{"formula": "V4Se4BrCl3", "sg": "Cm", "xc": "HSE06+D3(BJ)", "remark": "doubtful: the cell and its end members may not have kept one structure", "energy of mixing from VSeBr and VSeCl in the P21/m structure [meV/atom]": 0.916}
{"formula": "V2Se2BrCl", "sg": "Pm", "xc": "rVV10", "remark": "doubtful: the cell and its end members may not have kept one structure", "energy of mixing from VSeBr and VSeCl in the P21/m structure [meV/atom]": -13.07}